First-principles data

Al on Ga's site with added F near the interface of amorphous SiO<sub>2</sub> on amorphous InGaZnO<sub>4</sub> (model 2), at a depth of 6.4 Å in amorphous InGaZnO<sub>4</sub> from interface 1 | HISS (remark: one site in one model; the passivant doesn't stay bonded at the defect; includes a wider rearrangement of the stack; its depth differs with its charge; the same calculation in HSE06 missed its lab check) | (+2/-1) charge transition level above the VBM of amorphous InGaZnO<sub>4</sub> 1.86 eV | (+1/-1) charge transition level above the VBM of amorphous InGaZnO<sub>4</sub> 1.87 eV
gas-phase reaction SiH2Cl2 + (CH3)2NNH2 → SiH2ClNHN(CH3)2 + HCl | ωB97X-D3(BJ) | r(Si–Cl) of the reacting bond in the first reactant 2.04 Å | BO_Mayer(Si–Cl) of the reacting bond in reactant 1 1.18 | Hirshfeld partial charge on the Si atom of the first reactant 0.35 e | length of the reacting H–N bond in the second reactant 1.01 Å | H–N Mayer bond order in the second reactant (reacting bond) 0.99
gaseous Ti(CF3)Cl3, name: trichloro(trifluoromethyl)titanium | ωB97X-D3(BJ) | zero-point energy 0.485 eV | lowest harmonic frequency 50 cm-1 | highest harmonic frequency ω<sub>max</sub> 1174 cm-1
amorphous In-Ga-Zn oxide (In:Ga:Zn = 1:1:4), O atom (bonded to 4 Zn; 3.06 Å from the defect) at an O vacancy holding two H (charge +2; as one H on metal and a hydroxyl; the missing O was bonded to 1 Ga and 2 Zn; nearest metals Ga at 1.8 Å, Zn at 1.9 Å, Zn at 2.9 Å, Ga at 3.3 Å and Zn at 3.4 Å) | LAK on r2SCAN geometries (remark: such values missed their lab check; a learned potential made the glass) | ¹⁷O C_Q -2.45 MHz
a-InGaZnO<sub>4</sub> obtained at a quenching rate of 270 K ps⁻¹, O atom (neighbours Zn at 1.93 Å (which has 3 O), Zn at 2.02 Å (4 O), In at 2.10 Å (5 O), In at 2.25 Å (6 O); 2.25 Å from the defect) at an O vacancy (charge +2; the missing O was bonded to 1 In and 3 Zn; nearest metals Zn at 1.9 Å, Zn at 2.1 Å, In at 2.6 Å, Zn at 2.9 Å and Ga at 3.3 Å) | HSE06 ΔSCF on r2SCAN geometries (remark: not checked against measurements; a learned potential made the glass; includes a lasting rearrangement of the glass; without the cell's charged background, about 0.2 eV higher per unit of positive charge) | ΔBE(O 1s) relative to the O mean in the defect-free film 0.39 eV
two-atom system of uncharged Al and Bi in free space, bismuth projectile, aluminum target at rest, energies in the laboratory system, classical scattering by the repulsive branch of the lowest state identified | scalar-relativistic r2SCAN (remark: not checked against measurements) | S<sub>n</sub> at 875 eV 749 eV Å² | S<sub>n</sub> at 2624 eV 1380 eV Å² | S<sub>n</sub> at 8745 eV 2410 eV Å² | S<sub>n</sub> at 26236 eV 3600 eV Å²
HfZrO<sub>4</sub> (HZO) [Pc, monoclinic], carbon atom occupying an oxygen lattice site, polar orthorhombic phase, alternating Hf/Zr (001) layers, charge state -2, O site coordinated by 2 Hf (2.12–2.24 Å) and 2 Zr (2.15–2.26 Å) | DFT (r2SCAN) | Bader partial charge q on one oxygen atom lying 3.3 Å from the defect center -1.33 e | Bader partial charge q on one oxygen atom lying 3.4 Å from the defect center -1.33 e | O Bader charge (mean of 2 atoms, 3.6 Å from defect centre) -1.34 e | Bader partial charge q on one oxygen atom lying 3.7 Å from the defect center -1.33 e | Bader partial charge q on one oxygen atom lying 4.2 Å from the defect center -1.33 e | Bader partial charge q on one oxygen atom lying 4.3 Å from the defect center -1.32 e
B substituting for Si at the (211) twin boundary in C11b WSi2, one solute atom per 0.85 nm² | DFT (PBEsol) (remark: not checked against measurements) | E<sub>seg</sub>,min (from a substitutional site in bulk WSi<sub>2</sub>, negative if bound) -1.12 eV